First-principles data

With r2SCAN, we obtain for the PbO2(310) surface in I4/m, No. 87 a surface energy γ of 0.59 J m-2.

Calculations on AlLa3Te6 in Cmc21, No. 36 (temperature: 900, carriers: holes, doping: 19) with AMSET, without screening, in r2SCAN with spin-orbit coupling yield an AMSET hole drift mobility at T = 900 K of 2 cm² V⁻¹ s⁻¹, a Seebeck coefficient calculated with AMSET at 900 K and a hole concentration of 10¹⁹ cm⁻³ of 499 μV/K and a peak thermoelectric power factor (PF) for holes calculated with AMSET at 900 K of 2.7 μW/(cm K²).

Calculations on the chalcopyrite SnZnN2(111) surface in I-42d, No. 122 with r2SCAN (remark: may be polar) yield a surface energy γ of 1.67 J m-2.

With HSE06, we obtain for AlGaZnGeN4 in I-4, No. 82 a calculated minimum direct band gap of 3.55 eV, a ρ of 5.45 g/cm^3 and an E_hull (compound itself excluded from the hull) of 19 meV atom⁻¹.

Calculations on Al2Y6O in Fm-3m, No. 225 with r2SCAN yield a ρ of 4.58 g/cm^3, a crystal binding energy relative to isolated atoms of 4.72 eV/atom and an electronic density of states at the Fermi level N(EF) of 0.77 per eV per atom.

With r2SCAN+rVV10, we obtain for the TiOSe(310) surface in I4/m, No. 87 an E_vac − EF of 5.49 eV.

With GW (G₀W₀@r2SCAN), we obtain for Cs2TeSe2 in Cmc21, No. 36 (start: r²SCAN) a calculated band-gap energy of 2.11 eV.

Calculations on the (10-1) surface of Ac2ThSc3Bi4Sb2 in C2/m with r2SCAN yield a surface energy γ of 0.51 J m-2.